Formula	Case	Method	Remark	Result
[Mn(H₂O)₆]^2+ + C₂H₃N₃ <=> [Mn(C₂H₃N₃)(H₂O)₅]^2+ + H₂O (aqueous)	ligand, in any protonation state: 1,2,4-triazole	PBE0-D3(BJ)/SMD//B3LYP-D4 with no outer waters	the same calculation in ωB97M-V/SMD missed its lab check; the method's mean absolute error on like measurements is 8.8 log units	log₁₀ K_bind (25 °C) 0.4
complexation reaction [BiF₂(H₂O)₅]⁺ + F⁻ → [BiF₃(H₂O)₂] + 3 H₂O in water	-	r2SCAN-D4/SMD//B3LYP-D4 with no outer waters	the same calculation in ωB97M-V/SMD missed its lab check; the method's mean absolute error on like measurements is 8.8 log units	log₁₀ K_bind (25 °C) 20.3
reaction of [CuF(H₂O)₅]⁺ with F⁻ in water to give dissolved [CuF₂(H₂O)₄] and H₂O	-	ωB97M-V/C-PCM//B3LYP-D4 with no outer waters	the same calculation in ωB97M-V/SMD missed its lab check	log₁₀ K_bind (25 °C) 14.6
binding of F⁻ to [CoF₂(H₂O)₄] in water to give [CoF₃(H₂O)₂]⁻ and 2 H₂O	-	PBE0-D3(BJ)/SMD//B3LYP-D4 with no outer waters	the same calculation in ωB97M-V/SMD missed its lab check; the method's mean absolute error on like measurements is 8.8 log units	log₁₀ K_bind (25 °C) 11.3
the aqueous equilibrium [SnCl2(H2O)2] + Cl⁻ ⇌ [SnCl3]⁻ + 2 H2O	-	DLPNO-CCSD(T)/CBS//B3LYP-D4 plus ωB97M-V/SMD solvation with no outer waters	the same calculation in ωB97M-V/SMD missed its lab check; the method's mean absolute error on like measurements is 9.5 log units	log₁₀ K_bind (25 °C) 11.1
[Mg(H₂O)₆]^2+ + NH₂OH <=> [Mg(NH₂OH)(H₂O)₅]^2+ + H₂O (aqueous)	ligand, in any protonation state: hydroxylamine	PBE0-D3(BJ)/SMD//B3LYP-D4 with no outer waters	the same calculation in ωB97M-V/SMD missed its lab check; the method's mean absolute error on like measurements is 8.8 log units	log₁₀ K_bind (25 °C) -0.5
complexation equilibrium [Ca(H₂O)₈]²⁺ + SO₄²⁻ ⇌ [Ca(SO₄)(H₂O)₅] + 3 H₂O in water	ligand, in any protonation state: sulfate	r2SCAN-D4/SMD//B3LYP-D4 with 12 explicit outer waters	the same calculation in ωB97M-V/SMD missed its lab check; the method's mean absolute error on like measurements is 1.9 log units	log₁₀ K_bind (25 °C) 3.4
aqueous equilibrium [Bi(H2O)8]³⁺ + C2H4O7P2⁴⁻ ⇌ [Bi(C2H5O7P2)(OH)(H2O)4]⁻ + 3 H2O	ligand, in any protonation state: 1-hydroxyethane-1,1-diphosphonate	PBE0-D3(BJ)/SMD//B3LYP-D4 with no outer waters	the same calculation in ωB97M-V/SMD missed its lab check; the method's mean absolute error on like measurements is 8.8 log units	log₁₀ K_bind (25 °C) 46.7
formation of [Fe(H₃SiO₄)₂(H₂O)₄]⁺ from [Fe(H₃SiO₄)(H₂O)₅]²⁺ and H₃SiO₄⁻ with release of H₂O in aqueous solution	ligand, in any protonation state: silicate	ωB97M-V/SMD//B3LYP-D4 with no outer waters	this method missed its lab check; the method's mean absolute error on like measurements is 8.1 log units	log₁₀ K_bind (25 °C) 17.1; ΔG°_rxn(25 °C) -97.4 kJ/mol
the aqueous equilibrium [Ru(H2O)6]²⁺ + C6H5N3 ⇌ [Ru(C6H5N3)(H2O)5]²⁺ + H2O	ligand, in any protonation state: benzotriazole	ωB97M-V/C-PCM//B3LYP-D4 with no outer waters	the same calculation in ωB97M-V/SMD missed its lab check	log₁₀ K_bind (25 °C) 6.5
[Y(H₂O)₈]3+ + C₂H₄NO₂- = [Y(C₂H₄NO₂)(H₂O)₆]2+ + 2 H₂O (aqueous)	ligand, in any protonation state: glycinate	ωB97M-V/C-PCM//B3LYP-D4 with no outer waters	the same calculation in ωB97M-V/SMD missed its lab check	log₁₀ K_bind (25 °C) 16.6
the aqueous equilibrium [Cd(H2O)7]²⁺ + C2H4O7P2⁴⁻ ⇌ [Cd(C2H4O7P2)(H2O)4]²⁻ + 3 H2O	ligand, in any protonation state: 1-hydroxyethane-1,1-diphosphonate	r2SCAN-D4/SMD//B3LYP-D4 with 12 explicit outer waters	the same calculation in ωB97M-V/SMD missed its lab check; the method's mean absolute error on like measurements is 1.9 log units	log₁₀ K_bind (25 °C) 13.3
reaction [Ca(H₂O)₉]²⁺ + C₆H₅O₇³⁻ ⇌ [Ca(C₆H₅O₇)(H₂O)₅]⁻ + 4 H₂O in aqueous solution	ligand, in any protonation state: citrate	ωB97M-V/SMD//B3LYP-D4 with no outer waters	this method missed its lab check; the method's mean absolute error on like measurements is 8.1 log units	log₁₀ K_bind (25 °C) 16.8; ΔG°_rxn(25 °C) -95.9 kJ/mol
formation of [Cd(C₂H₇NO)(H₂O)₄]²⁺ from [Cd(H₂O)₇]²⁺ and C₂H₇NO with release of 3 H₂O in aqueous solution	ligand, in any protonation state: ethanolamine	ωB97M-V/C-PCM//B3LYP-D4 with no outer waters	the same calculation in ωB97M-V/SMD missed its lab check	log₁₀ K_bind (25 °C) 8.6
displacement of H₂O from [CrCl₄(H₂O)₂]⁻ by Cl⁻ to form [CrCl₅(H₂O)]²⁻ in water	-	r2SCAN-D4/SMD//B3LYP-D4 with no outer waters	the same calculation in ωB97M-V/SMD missed its lab check; the method's mean absolute error on like measurements is 8.8 log units	log₁₀ K_bind (25 °C) 0.5
formation of [Ni(C₂H₇NO)(H₂O)₄]²⁺ from [Ni(H₂O)₆]²⁺ and C₂H₇NO with release of 2 H₂O in aqueous solution	ligand, in any protonation state: ethanolamine	r2SCAN-D4/SMD//B3LYP-D4 with no outer waters	the same calculation in ωB97M-V/SMD missed its lab check; the method's mean absolute error on like measurements is 8.8 log units	log₁₀ K_bind (25 °C) 8.5
the aqueous equilibrium [Sn(H2O)5]²⁺ + NH2OH ⇌ [Sn(NH2OH)(H2O)4]²⁺ + H2O	ligand, in any protonation state: hydroxylamine	PBE0-D3(BJ)/SMD//B3LYP-D4 with 12 explicit outer waters	the same calculation in ωB97M-V/SMD missed its lab check; the method's mean absolute error on like measurements is 2.2 log units	log₁₀ K_bind (25 °C) -0.9
formation of [Zn(C₆H₄N₃)(H₂O)₅]⁺ from [Zn(H₂O)₆]²⁺ and C₆H₄N₃⁻ with release of H₂O in aqueous solution	ligand, in any protonation state: benzotriazole	r2SCAN-D4/SMD//B3LYP-D4 with no outer waters	the same calculation in ωB97M-V/SMD missed its lab check; the method's mean absolute error on like measurements is 8.8 log units	log₁₀ K_bind (25 °C) 7.2
formation of [Cu(C₃H₄N₂)(OH)(H₂O)₃]⁺ from [Cu(H₂O)₆]²⁺ and C₃H₃N₂⁻ with release of 2 H₂O in aqueous solution	ligand, in any protonation state: pyrazole	r2SCAN-D4/SMD//B3LYP-D4 with 12 explicit outer waters	the same calculation in ωB97M-V/SMD missed its lab check; the method's mean absolute error on like measurements is 1.9 log units	log₁₀ K_bind (25 °C) 13.0
formation of [Cu(C₃H₆NO₂)(H₂O)₄]⁺ from [Cu(H₂O)₆]²⁺ and C₃H₆NO₂⁻ with release of 2 H₂O in aqueous solution	ligand, in any protonation state: β-alaninate	ωB97M-V/C-PCM//B3LYP-D4 with no outer waters	the same calculation in ωB97M-V/SMD missed its lab check	log₁₀ K_bind (25 °C) 23.6
[Sc(H₂O)₇]3+ + HO₂- = [Sc(HO₂)(H₂O)₅]2+ + 2 H₂O (aqueous)	ligand, in any protonation state: peroxide	ωB97M-V/SMD//B3LYP-D4 with 12 explicit outer waters	this method missed its lab check; the method's mean absolute error on like measurements is 1.8 log units	log₁₀ K_bind (25 °C) 9.1; ΔG°_rxn(25 °C) -52.0 kJ/mol
the aqueous equilibrium [Co(H2O)6]²⁺ + C2H2O2S²⁻ ⇌ [Co(C2H2O2S)(H2O)4] + 2 H2O	ligand, in any protonation state: thioglycolate	ωB97M-V/C-PCM//B3LYP-D4 with no outer waters	the same calculation in ωB97M-V/SMD missed its lab check	log₁₀ K_bind (25 °C) 24.0
complexation equilibrium [Mn(H₂O)₆]²⁺ + C₂H₆O₇P₂²⁻ ⇌ [Mn(C₂H₆O₇P₂)(H₂O)₄] + 2 H₂O in water	ligand, in any protonation state: 1-hydroxyethane-1,1-diphosphonate	ωB97M-V/SMD//B3LYP-D4 with no outer waters	this method missed its lab check; the method's mean absolute error on like measurements is 8.1 log units	log₁₀ K_bind (25 °C) 14.2; ΔG°_rxn(25 °C) -81.0 kJ/mol
the aqueous equilibrium [Ru(NH3)2(H2O)4]²⁺ + NH3 ⇌ [Ru(NH3)3(H2O)3]²⁺ + H2O	-	ωB97M-V/SMD//B3LYP-D4 with no outer waters	this method missed its lab check; the method's mean absolute error on like measurements is 8.1 log units	log₁₀ K_bind (25 °C) 8.4; ΔG°_rxn(25 °C) -47.9 kJ/mol
formation of [Sn(C₂H₃O₂)(H₂O)₃]⁺ from [Sn(H₂O)₅]²⁺ and C₂H₃O₂⁻ with release of 2 H₂O in aqueous solution	ligand, in any protonation state: acetate	ωB97M-V/SMD//B3LYP-D4 with 12 explicit outer waters	this method missed its lab check; the method's mean absolute error on like measurements is 1.8 log units	log₁₀ K_bind (25 °C) 1.6; ΔG°_rxn(25 °C) -9.2 kJ/mol
[Fe(H₂O)₆]³⁺(aq) + C₆H₄N₃⁻(aq) ⇌ [Fe(C₆H₅N₃)(OH)(H₂O)₄]²⁺(aq) + H₂O	ligand, in any protonation state: benzotriazole	ωB97M-V/SMD//B3LYP-D4 with 12 explicit outer waters	this method missed its lab check; the method's mean absolute error on like measurements is 1.8 log units; a structure keeps a stray imaginary mode	log₁₀ K_bind (25 °C) 6.9; ΔG°_rxn(25 °C) -39.1 kJ/mol
the aqueous equilibrium [Sc(H2O)7]³⁺ + F⁻ ⇌ [ScF(H2O)5]²⁺ + 2 H2O	-	PBE0-D3(BJ)/SMD//B3LYP-D4 with 12 explicit outer waters	the same calculation in ωB97M-V/SMD missed its lab check; the method's mean absolute error on like measurements is 2.2 log units	log₁₀ K_bind (25 °C) 7.9
formation of [Co(C₂H₂N₃)(H₂O)₅]⁺ from [Co(H₂O)₆]²⁺ and C₂H₂N₃⁻ with release of H₂O in aqueous solution	ligand, in any protonation state: 1,2,3-triazole	r2SCAN-D4/SMD//B3LYP-D4 with no outer waters	the same calculation in ωB97M-V/SMD missed its lab check; the method's mean absolute error on like measurements is 8.8 log units	log₁₀ K_bind (25 °C) 10.2
[Co(H₂O)₆]^2+ + C₂H₃N₃ <=> [Co(C₂H₃N₃)(H₂O)₅]^2+ + H₂O (aqueous)	ligand, in any protonation state: 1,2,4-triazole	LC-ωPBE-D3(BJ)/SMD//B3LYP-D4 with no outer waters	the same calculation in ωB97M-V/SMD missed its lab check; the method's mean absolute error on like measurements is 8.8 log units	log₁₀ K_bind (25 °C) 3.2
replacement of H₂O in [BF₃(H₂O)] by F⁻ to form [BF₄]⁻ in aqueous solution	-	ωB97M-V/SMD//B3LYP-D4 with 12 explicit outer waters plus a DLPNO-CCSD(T) correction found without them	the same calculation in ωB97M-V/SMD missed its lab check; the method's mean absolute error on like measurements is 2.3 log units	log₁₀ K_bind (25 °C) 5.5
the aqueous equilibrium [Ce(H2O)9]⁴⁺ + HPO4²⁻ ⇌ [Ce(H2PO4)(OH)(H2O)6]²⁺ + 2 H2O	ligand, in any protonation state: phosphate	LC-ωPBE-D3(BJ)/SMD//B3LYP-D4 with no outer waters	the same calculation in ωB97M-V/SMD missed its lab check; the method's mean absolute error on like measurements is 8.8 log units	log₁₀ K_bind (25 °C) 33.1
[Hg(NH₃)₄]²⁺ + NH₃ = [Hg(NH₃)₅]²⁺ (aqueous)	-	DLPNO-CCSD(T)/CBS//B3LYP-D4 plus ωB97M-V/SMD solvation with no outer waters	the same calculation in ωB97M-V/SMD missed its lab check; the method's mean absolute error on like measurements is 9.5 log units	log₁₀ K_bind (25 °C) -3.1